WC [P-6m2], structure type WC, uniaxial strain ⊥ (11-20), laterally clamped
functional: r2SCAN
interatomic distance of the most elongated W-C neighbor pair at 0% strain in tension: 2.199 Å
interatomic distance of the most elongated W-C neighbor pair at 1.2% strain in tension: 2.209 Å
interatomic distance of the most elongated W-C neighbor pair at 3% strain in tension: 2.225 Å
interatomic distance of the most elongated W-C neighbor pair at 6% strain in tension: 2.253 Å
interatomic distance of the most elongated W-C neighbor pair at 9% strain in tension: 2.282 Å
interatomic distance of the most elongated W-C neighbor pair at 12% strain in tension: 2.313 Å